DFT results

Q: What does RPBE give for CoSi₂ (cobalt disilicide) [Fm3̄m] (fluorite-type structure, in tension along [100], other stresses relaxed) (remark: not checked against measurements; in r2SCAN an instability sets in before the peak)?
A: The engineering tensile strain at the peak stress is 55 %.

Q: What does RPBE give for SiC (carborundum) [P6₃mc] (4H polytype, in tension along [2-1-10], other stresses relaxed) (remark: not checked against measurements)?
A: The engineering tensile strain at the peak stress is 27.5 %.